pyrite-type PtSb2 (space group Pa-3, No. 205) ((001) biaxial strain, ε = -1.5%) was studied in PBEsol, where its lowest optical phonon at the zone centre (negative if imaginary) equals 73.92 cm⁻¹.
Pd2AgSn2 (space group P-3m1) was studied in PBEsol, where its lowest optical phonon at the zone centre (negative if imaginary) equals 82.12 cm⁻¹, its resistivity from phonons at 300 K (in the basal plane) equals 10.85 μΩ cm, its resistivity from phonons at 300 K (along c) equals 11.88 μΩ cm, its electron-phonon coupling constant λ equals 0.283 and its electrons' mean free path at 300 K equals 14.42 nm.
Y3Rh2Ag (space group P4/mmm) was studied in SOGGA, where its lowest optical phonon at the zone centre (negative if imaginary) equals 62.26 cm⁻¹.
Within PBEsol, NiZr2Si (space group P21/m, No. 11) is found to have a lowest optical phonon at the zone centre (negative if imaginary) of 109.7 cm⁻¹.
Ti3WN2 (space group Imma) was studied in PBEsol, where its lowest optical phonon at the zone centre (negative if imaginary) equals -51.76 cm⁻¹.
Sr2ScNbO6 (space group Fm-3m) (on the lattice of Ba2ScNbO6) was studied in HSE06, where its lowest optical phonon at the zone centre (negative if imaginary) equals -126.8 cm⁻¹.
Within SevenNet-l3i5 (machine-learned potential), LiCsGeF6 (space group P312, No. 149) ((0001) biaxial strain, ε = +3%) is found to have a lowest optical phonon at the zone centre (negative if imaginary) of 47.35 cm⁻¹.
Within r2SCAN, Ge2Si2C (space group R3m) (+1.2% biaxial strain in the (0001) plane) is found to have a lowest optical phonon at the zone centre (negative if imaginary) of 56.12 cm⁻¹.
Heusler InPd2Hf was studied in HISS, where its lowest optical phonon at the zone centre (negative if imaginary) equals 85.32 cm⁻¹.
TiGeO4 (space group I-4m2, No. 119) was studied in PBEsol, where its lowest optical phonon at the zone centre (negative if imaginary) equals 187.3 cm⁻¹, its mean electronic relative permittivity equals 5.338, its long-wavelength refractive index (mean over directions) equals 2.310 and its birefringence (extraordinary less ordinary index) equals 0.017.
pyrite-type MgO2 was studied in PBEsol, where its lowest optical phonon at the zone centre (negative if imaginary) equals 217.3 cm⁻¹, its mean lattice thermal conductivity at 300 K equals 35.50 W/(m K) and its mean lattice thermal conductivity at 300 K with a single isotope of each element equals 37.49 W/(m K).
HgCd2Mg3Se6 (space group P3m1, No. 156) was studied in PET-MAD-S 1.6 (machine-learned potential), where its lowest optical phonon at the zone centre (negative if imaginary) equals 23.08 cm⁻¹, its mean lattice thermal conductivity at 300 K equals 2.798 W/(m K), its lattice thermal conductivity across the c axis at 300 K equals 3.566 W/(m K), its lattice thermal conductivity along the c axis at 300 K equals 1.262 W/(m K) and its mean lattice thermal conductivity at 300 K with a single isotope of each element equals 2.913 W/(m K).
SrCu2O2 (space group I41/amd) (+2% uniaxial strain along [001]) was studied in PBEsol, where its lowest optical phonon at the zone centre (negative if imaginary) equals 51.18 cm⁻¹, its mean electronic relative permittivity equals 6.248, its long-wavelength refractive index (mean over directions) equals 2.500 and its birefringence (extraordinary less ordinary index) equals -0.114.
Within r2SCAN, Al4CO4 (space group I-4, No. 82) is found to have a lowest optical phonon at the zone centre (negative if imaginary) of 272.3 cm⁻¹.
NaGeCl3 (space group R3c, No. 161) ((0001) biaxial strain, ε = +1.5%) was studied in GAM, where its lowest optical phonon at the zone centre (negative if imaginary) equals 44.67 cm⁻¹, its mean electronic relative permittivity equals 2.786, its long-wavelength refractive index (mean over directions) equals 1.669 and its birefringence (extraordinary less ordinary index) equals -0.030.
Within PET-OMAD-S (machine-learned potential), Ta2Si (space group I4/mcm, No. 140) (+3% biaxial (001) strain at constant perpendicular cell length) is found to have a lowest optical phonon at the zone centre (negative if imaginary) of 87.22 cm⁻¹.
Within r2SCAN, Cu2AgSbTe4 (space group I-42m, No. 121) (+1.5% biaxial (110) strain at constant perpendicular cell length) is found to have a lowest optical phonon at the zone centre (negative if imaginary) of 40.61 cm⁻¹.
Within LDA, orthorhombic SiS2 (space group Ibam, No. 72) (-3% strain applied along the [100] axis) (remark: doubtful: it relaxed to a cell whose proportions differ from the given one's by over 8%) is found to have a lowest optical phonon at the zone centre (negative if imaginary) of 88.78 cm⁻¹.
SnHfS2Te2 (space group P3m1, No. 156) was studied in r2SCAN+D3(BJ), where its lowest optical phonon at the zone centre (negative if imaginary) equals 22.48 cm⁻¹.
Within r2SCAN, Ga3NPSb (space group P3m1, No. 156) (at 8 gigapascals) is found to have a lowest optical phonon at the zone centre (negative if imaginary) of 40.70 cm⁻¹.
Within PET-OMAD-S (machine-learned potential), Al3In3P5As (space group P3m1, No. 156) is found to have a lowest optical phonon at the zone centre (negative if imaginary) of 34.60 cm⁻¹, a mean lattice thermal conductivity at 300 K of 17.50 W/(m K), a lattice thermal conductivity across the c axis at 300 K of 21.54 W/(m K), a lattice thermal conductivity along the c axis at 300 K of 9.425 W/(m K) and a mean lattice thermal conductivity at 300 K with a single isotope of each element of 17.53 W/(m K).
Within PET-MAD-S 1.6 (machine-learned potential), BaSrAg2Te2F2 (space group P4mm) is found to have a lowest optical phonon at the zone centre (negative if imaginary) of 53.29 cm⁻¹.
SnNiFe2 (space group F-43m, No. 216) was studied in PET-OMat-S (machine-learned potential), where its lowest optical phonon at the zone centre (negative if imaginary) equals 173.8 cm⁻¹.
Within PBEsol, SnBa2Ge (space group Amm2, No. 38) is found to have a lowest optical phonon at the zone centre (negative if imaginary) of 64.92 cm⁻¹.
In2GaAsPSb (space group Cm) (+3.38% shear strain between [100] and [010]) was studied in PBEsol, where its lowest optical phonon at the zone centre (negative if imaginary) equals 45.51 cm⁻¹.
HgCd3Se2STe (space group Cm, No. 8) was studied in SG4, where its lowest optical phonon at the zone centre (negative if imaginary) equals 18.52 cm⁻¹.
PbSn4Si3 (space group R3m, No. 160) was studied in PBEsol, where its lowest optical phonon at the zone centre (negative if imaginary) equals 27.83 cm⁻¹.
Within PBEsol, HgCu2BrCl2I (space group P1, No. 1) ((001) biaxial strain, ε = +0.8%) is found to have a lowest optical phonon at the zone centre (negative if imaginary) of 29.10 cm⁻¹.
TaScO4 (space group I-4m2, No. 119) (-1.5% strain applied along the [001] axis) was studied in r2SCAN, where its lowest optical phonon at the zone centre (negative if imaginary) equals 101.7 cm⁻¹, its mean lattice thermal conductivity at 300 K equals 14.63 W/(m K), its lattice thermal conductivity across the c axis at 300 K equals 19.57 W/(m K), its lattice thermal conductivity along the c axis at 300 K equals 4.753 W/(m K) and its mean lattice thermal conductivity at 300 K with a single isotope of each element equals 14.64 W/(m K).
Sr4BaO5 (space group I4/mmm) was studied in r2SCAN, where its lowest optical phonon at the zone centre (negative if imaginary) equals 64.07 cm⁻¹, its mean electronic relative permittivity equals 3.599, its long-wavelength refractive index (mean over directions) equals 1.897 and its birefringence (extraordinary less ordinary index) equals -0.004.
Within r2SCAN, Ag2LaLi (space group R-3m, No. 166) is found to have a lowest optical phonon at the zone centre (negative if imaginary) of 91.58 cm⁻¹.
Within LDA, Cu3KSe2 (space group P-3m1, No. 164) (remark: doubtful: it relaxed to a cell whose proportions differ from the given one's by over 8%) is found to have a lowest optical phonon at the zone centre (negative if imaginary) of 56.99 cm⁻¹.